Calculated properties

* AlAsS₂ [P2/c], under an applied pressure of 6 GPa: r²SCAN theoretical band gap 0.0 eV